Simulation summary

Within vdW-DF2, a neutral Au vacancy defect (v_Au) (next to 7 Au, 1 Ba and 6 Pd) in monoclinic Au₇Pd₅Ba [C2] (calculated in a cell of 26 atoms) is found to have an average DOS within approximately ±0.4 eV of the Fermi level of 0.520 states/eV per atom.